Relaxed structures from a DFT study of gaseous Fe(OAc)3; name: tris(acetato)iron

They can include metastable forms and fragments. An ion may have rearranged or come apart. Learned potentials proposed many of the starting structures.

The neutral form of Fe(OAc)3 (6 C, 1 Fe, 9 H and 6 O atoms, sextet), relaxed in ωB97X-D3(BJ):
22
pbc="F F F"
Fe 0.013 0.02 -0.001
O 1.123 -0.157 1.711
C 0.108 -0.655 2.298
C 0.18 -1.116 3.722
O -0.961 -0.773 1.616
H 0.929 -0.534 4.275
H 0.491 -2.173 3.719
H -0.807 -1.047 4.196
O 0.5 -1.707 -0.981
C 1.398 -1.072 -1.626
C 2.238 -1.76 -2.659
O 1.533 0.167 -1.369
H 3.092 -1.134 -2.946
H 1.609 -1.951 -3.542
H 2.575 -2.732 -2.273
O -1.601 0.595 -1.12
C -1.469 1.781 -0.673
C -2.423 2.869 -1.062
O -0.512 1.995 0.139
H -2.789 2.706 -2.084
H -1.945 3.852 -0.962
H -3.283 2.825 -0.376

The cation of Fe(OAc)3 (6 C, 1 Fe, 9 H and 6 O atoms, charge +1, triplet), relaxed in ωB97X-D3(BJ):
22
pbc="F F F"
Fe 0.011 0.002 0.051
O 1.112 -0.21 1.551
C 0.095 -0.641 2.212
C 0.159 -1.098 3.616
O -0.977 -0.657 1.499
H 0.955 -0.564 4.15
H 0.404 -2.174 3.602
H -0.817 -0.968 4.101
O 0.499 -1.592 -0.757
C 1.319 -0.962 -1.546
C 2.126 -1.65 -2.575
O 1.317 0.289 -1.333
H 2.872 -0.963 -2.994
H 1.446 -1.994 -3.371
H 2.605 -2.536 -2.134
O -1.391 0.484 -1.176
C -1.387 1.649 -0.671
C -2.289 2.751 -1.067
O -0.5 1.769 0.272
H -2.723 2.55 -2.055
H -1.74 3.703 -1.054
H -3.097 2.81 -0.32

The anion of Fe(OAc)3 (6 C, 1 Fe, 9 H and 6 O atoms, charge -1, quintet), relaxed in ωB97X-D3(BJ):
22
pbc="F F F"
Fe -0.045 -0.016 -0.066
O -0.742 0.589 -2.067
C -1.891 0.155 -1.768
C -3.024 0.304 -2.771
O -2.135 -0.374 -0.645
H -2.631 0.374 -3.795
H -3.568 1.235 -2.541
H -3.73 -0.534 -2.68
O 1.848 1.258 0.411
C 1.033 2.018 0.98
C 1.513 3.268 1.698
O -0.22 1.773 0.994
H 1.375 3.126 2.782
H 2.574 3.458 1.487
H 0.901 4.131 1.396
O 0.845 -1.861 -0.454
C 0.889 -2.212 0.774
C 1.518 -3.556 1.097
O 0.442 -1.48 1.685
H 1.056 -4.34 0.478
H 1.403 -3.796 2.163
H 2.588 -3.519 0.841
